Crystal & Case & Functional & Smallest of the three chlorine vibration frequencies in the rigid-lattice approximation [cm-1] & Middle of the three vibrational frequencies of Cl (host atoms fixed) [cm-1] & ν_max(Cl) (highest of 3 modes, fixed host) [cm-1] \\
\hline
atomic Cl on the Mo(111) surface & 1.9 Cl atoms/nm², most stable site & rev-vdW-DF2 & 63 & 79 & 237 \\
surface-bound Cl atom on a slab of CoAl(110) with Al and Co in the top layer & chlorine in the energetically favored site, area density 1.5 nm⁻² & rev-vdW-DF2 & 117 & 129 & 230 \\